the gas-phase dissociative ionization e⁻ + SiMe(NHMe) → SiMe⁺ + NHMe + 2 e⁻; B2GP-PLYP-D3(BJ)//ωB97X-D3(BJ) (remark: not checked against measurements); thermochemical threshold E_th(0 K) 11.23 eV
ScAl2 (space group No. 227), Al on Sc's site paired with one Sc vacancy; DFT (PBEsol) (remark: the same calculation in r2SCAN missed its lab check on diffusion in compounds); E_m 1.06 eV; Q (formation plus migration), stoichiometric crystal at 300 °C 4.67 eV
aluminum nitride, nitrogen vacancy defect, total spin moment of 0 μB in the +1 charge state and 1 μB in the 0 charge state; hybrid DFT (HSE06) (remark: such energies were too low in their lab check); vertical emission energy for recombination of a conduction band electron with the defect in charge state +1 0.45 eV; optical ionization energy (vertical) for electron detrapping from charge 0 2.31 eV; vertical luminescence energy for valence-band hole capture, initial defect charge 0 3.28 eV; vertical valence-band-to-defect transition energy, initial charge +1 5.15 eV
rutile magnesium fluoride, zinc interstitial; DD-RSH-CAM (remark: a lower state may be missing; the guest may have taken a host atom's site; the host's gap may be too wide; this method missed its lab check); transition level ε(2+/+) measured from the VBM 10.30 eV; transition level ε(2+/+) measured down from the CBM 3.90 eV
GeH2(SiH3)-SiH3 + H2SO5 reaction in water (Ge–Si bond oxidation, cluster model of SiGe), extra explicit H2O: 3, etchant: 1 M and preassociated, oxidation: single-step; LC-ωPBE-D3(BJ)/SMD//B3LYP-D4 (remark: this method missed its lab check; the change with temperature is unreliable; ωB97M-V's barriers for Ge and SiGe are far above those from measured etch rates); log10(k_Eyring/s⁻¹) per bond at 80 °C with 1 mol/L pre-associated etchant -10.3; log10(k_Eyring/s⁻¹) per bond at 130 °C with 1 mol/L pre-associated etchant -8.5
one In atom on free-standing pristine monolayer GaS, where it lands, in a periodic sheet of 64 atoms; HSE06+rVV10 on r²SCAN+rVV10 geometries; highest occupied eigenvalue aligned to the electrostatic vacuum potential on the atom's side -3.71 eV; LUMO energy relative to the vacuum level on the atom's side -3.23 eV
MoF5 adsorbate on a Mo/Si-terminated (110) slab of tetragonal MoSi2; optB88-vdW//rev-vdW-DF2 (remark: the same calculation in rev-vdW-DF2 missed its lab check); adsorption energy ΔE_ads (exothermic negative) -3.57 eV; E_form (ref. Mo(s), HF(g), H2(g)) -4.60 eV
hexafluorobutadiene adsorbed on TiN(111), with a full layer of NH in the places of the next N, intact molecule, surface coverage 1.08 nm^-2; r²SCAN+rVV10 (remark: an idealized termination); adsorbate charge state from Bader charge analysis (net charge, electron gain negative) -0.04 e; adsorbate-induced work function change 0.02 eV
an O vacancy holding two H in amorphous In-Ga-Zn oxide (In:Ga:Zn = 3:2:1), Fermi level at the conduction band minimum, against ½O2 and ½H2; hybrid DFT (HSE06) (remark: a learned potential made the glass; not checked against measurements); formation energy standard deviation among defect sites, charge +2 0.41 eV; formation energy standard deviation among defect sites, charge 0 0.36 eV
gas-phase dissociative ionization e⁻ + GaH(OMe)2 → GaH(OMe) + OCH3⁺ (rearranged) + 2 e⁻; ωB97M-V//ωB97X-D3(BJ) (remark: not checked against measurements); thermochemical threshold E_th(0 K) 10.97 eV
amorphous HfO2 surface bearing 6.7 OH groups per nm², diethyl disulfide adsorbed, surface cell area 1.19 nm²; transition-state theory on optB88-vdW//r²SCAN+rVV10 (remark: not checked against measurements; one patch of a glass that a learned potential made); Arrhenius desorption activation energy of the intact molecule at 250 °C 1.24 eV; log10 k_des (k_des in s⁻¹) for desorption of the intact molecule at 150 °C 2.5; log10 k_des (k_des in s⁻¹) for desorption of the intact molecule at 250 °C 5.3; log10 k_des (k_des in s⁻¹) for desorption of the intact molecule at 350 °C 7.2; log10 k_des (k_des in s⁻¹) for desorption of the intact molecule at 450 °C 8.6
acid dissociation equilibrium [Fe(NH3)3(H2O)3]³⁺ ⇌ [Fe(NH3)3(OH)(H2O)2]²⁺ + H⁺ in water; r²SCAN-D4/SMD//B3LYP-D4 with no outer waters and a literature proton hydration energy (remark: the same calculation in ωB97M-V/SMD missed its lab check; the method's mean absolute error on like measurements is 4.0 log units); acid ionization constant (pK_a) at 25 °C -5.4
the gas-phase protolysis AlH(CH3)2 + HI → Al(CH3)2I + H2; PBE0-D3(BJ)//ωB97X-D3(BJ); enthalpy change of the reaction at 298 K -149.8 kJ mol⁻¹
amorphous In-Ga-Zn-O (In:Ga:Zn = 3:1:2), Ga atom (bonded to 5 O at 1.81 to 2.11 Å), pristine, quenched model 2; r²SCAN with semicore states (remark: such values missed their lab check; a learned potential made the glass); ⁷¹Ga C_Q -25.9 MHz
[V(OH)2(H2O)4]⁺ + H⁺ + e⁻ = [V(OH)(H2O)5]⁺ (aqueous); ωB97M-V/SMD//B3LYP-D4 with no outer waters (remark: this method missed its lab check; the method's mean absolute error on like measurements is 0.49 V); standard reduction potential vs. SHE -0.30 V
Ti(N(CH3)2)3 adsorbed on Si-terminated TiSi(210) (axes b < c < a); r²SCAN+rVV10//rev-vdW-DF2 (remark: the same calculation in rev-vdW-DF2 missed its lab check); formation energy ΔE_f with respect to solid titanium and gaseous CH4, NH3 and H2 2.43 eV
silicon, carbon interstitial, charge state +1, 1 unpaired electron, free-carrier scattering neglected, defect concentration 1 × 10²⁰ cm⁻³; HSE06 (partly with r²SCAN force constants) + T-matrix and Boltzmann transport (remark: the same calculation in r2SCAN missed its lab check on dopants that give free carriers; leaves out scattering by the defect's spin or reorientation; from a small supercell, whose images affect the defect strongly); reduction in lattice thermal conductivity at room temperature 54 %; 1/κ_defective − 1/κ_pristine at room temperature 6.7 m K/kW
zinc selenide, yttrium replacing zinc, under the most favourable growth conditions for the dopant, Δμ_Y = -2.95 eV and Δμ_Zn = 0 eV relative to the elemental phases; r²SCAN with HSE06 band edges (remark: not checked against measurements); E_f(q = +1, E_F = E_VBM) -0.12 eV; formation energy (E_F = E_g/2) 1.09 eV
cyclo[CH2CH2CH2CHCH2CH2CHCH] adsorbed on Ru(0001); optB88-vdW//rev-vdW-DF2 (remark: the same calculation in rev-vdW-DF2 missed its lab check); E_f (vs. CH4(g), H2(g)) 5.72 eV
one H2O inserted into the amorphous In2O3 network as either an intact molecule or a pair of hydroxyls, at a site beside a void where it rests at charge 0 as two hydroxyls, with O bonded to In at 2.14 Å, In at 2.20 Å, and O bonded to In at 2.15 Å, In at 2.22 Å, In at 2.23 Å, Fermi level at the conduction band minimum, against water vapour; DFT (r2SCAN) (remark: a learned potential made the glass; not checked against measurements, and a related check on crystals missed; without dispersion; one site in one model); formation energy at charge 0 -1.45 eV
gaseous AsFBr⁺, singlet, cation of: bromofluoroarsenic; ωB97X-D3(BJ); d(As–F) 1.679 Å; d(As–Br) 2.185 Å; angle Br-As-F 101 deg
gaseous Bi(vinyl)3, name: trivinylbismuth; r²SCAN-D4//ωB97X-D3(BJ) (remark: not checked against measurements); vertical ionization energy 8.20 eV; adiabatic ionization energy (AIE) 7.78 eV
hydrolytic cleavage of the gallium–arsenic bond of the GaAs model compound Ga(OH)2(H2O)-AsH2 by H2O in an aqueous medium, 1 further explicit water, in pure water, hydrolysis; PBE0-D3(BJ)/SMD//B3LYP-D4 (remark: this method missed its lab check; includes the metal's uptake of water; the metal may hold too few waters); ΔG(separated reactants → reactant complex) at 25 °C -1.6 kJ mol⁻¹; Gibbs energy of the first transition state relative to the separated reactants (3 H transfers, 25 °C) 65.1 kJ/mol; Gibbs energy of the reaction intermediate referenced to the infinitely separated reactants (bond still intact, nothing newly coordinated to the metal except water, 25 °C) 29.5 kJ mol⁻¹; Gibbs energy of the second transition state relative to the separated reactants (Ga-O forms and Ga-As breaks, 25 °C) 66.3 kJ/mol; Gibbs free energy of the product complex relative to the separated reactants at 25 °C 20.3 kJ mol⁻¹
Hf0.5Zr0.5O2 (polar orthorhombic, Pca2_1) co-doped with Al on 6.25% and Ce on 3.12% of cation sites, with charge-compensating vacancies on 1.56% of the O sublattice, no applied stress, random alloy modelled by one Zr15Hf14Al2CeO63 SQS, single-domain, axis convention: 1 the longest axis, 3 parallel to P on the fluorite-referenced branch; DFT (PBEsol) (remark: not checked against measurements); d33 -3.5 pm/V; d31 -1.8 pm/V; d32 -2.8 pm/V; d15 -2.3 pm/V; d24 11.1 pm/V; thin-film piezoelectric coefficient d33,f along c, substrate-clamped -4.95 pm/V